{"compound": "Ta-Mo compound TaMo6", "space_group": "C2/m, #12", "method": "r2SCAN", "bare plasma frequency ωpl [eV]": 7.11, "square root of the mean-square Fermi velocity [×10⁵ m/s]": 8.10, "ρ·λ [×10⁻¹⁶ Ω m²]": 8.30, "min. plasma freq. [eV]": 7.01, "maximum Drude plasma frequency [eV]": 7.20, "figure of merit ρλ along the optimal transport axis [×10⁻¹⁶ Ω m²]": 8.12}
{"compound": "BaMn2FeSi2O9", "space_group": "C2, #5", "method": "r2SCAN+U", "mean atomic spin moment of iron including its induced spin density [μB]": 5}